Task: estimate the PBEsol result for MgCd3Se3Te (P3m1).
Answer: Debye temperature from elastic constants 179.6 K

Q: What does GFN1-xTB (tight binding) give for ZrSeS (Imma)?
A: The Debye temperature from elastic constants is 200.2 K.